Simulation summary

compound	method	remark	result
amorphous Zr2Al2O7	r2SCAN+rVV10	a learned potential made the glass	electronic dielectric constant 3.87; static dielectric constant 16.7
amorphous Si61B39 oxynitride with 23% N	r2SCAN+rVV10	a learned potential made the glass	electronic dielectric constant 2.43; static dielectric constant 4.23
amorphous Sn25.4Zn11.9O62.7	r2SCAN+rVV10	a learned potential made the glass; this method failed its lab check; its conductivities tend to be low	Allen-Feldman thermal conductivity (100 K) 0.433 W/(m K); Allen-Feldman thermal conductivity (150 K) 0.575 W/(m K); Allen-Feldman thermal conductivity (200 K) 0.673 W/(m K); Allen-Feldman thermal conductivity (250 K) 0.742 W/(m K); Allen-Feldman thermal conductivity (400 K) 0.849 W/(m K); Allen-Feldman thermal conductivity (500 K) 0.882 W/(m K)
amorphous GeAsTeSe (atomic ratio Ge:As:Te:Se = 50:17:9:24)	r2SCAN+rVV10	a learned potential made the glass	harmonic heat capacity (500 K) 0.308 J/(g K); harmonic heat capacity (600 K) 0.310 J/(g K)